First-principles data

Within DD-PBE0 on HSE06 geometries, Ge on La's site next to interstitial H in hexagonal La2O3 in P-3m1 (charge +1, spin 1/2, about Cs symmetry, nucleus: La with 7 O at 2.34 to 2.66 Å, 3.45 Å from the atom with the most spin) (remark: this charge is never the stable one; the isotropic part lacks core polarization) is found to have an A_iso(¹³⁹La) of 15.3 MHz and a lanthanum-139 axial hyperfine parameter b (with A∥ = a + 2b) of 0.52 MHz.